Calculated properties

[r²SCAN] underdense amorphous InGaZnO4 of density 4.75 g/cm³, O atom (bonded to 2 In and 1 Ga; to 2 In, 1 Ga and 1 Zn without the defect; 3.21 Å from the defect) at an O vacancy holding one H (charge -1; as H on metal; the missing O was bonded to 1 In and 3 Zn; nearest metals Zn at 1.7 Å, In at 2.0 Å, Zn at 2.3 Å, Zn at 3.1 Å and Zn at 3.2 Å) (remark: such values missed their lab check; a learned potential made the glass; it may ionize in a larger cell; metals trap two of the electrons, and in HSE06 such forms are almost never as stable as charge +1): quadrupole coupling C_Q of ¹⁷O = 4.73 MHz, field-gradient asymmetry η = 0.25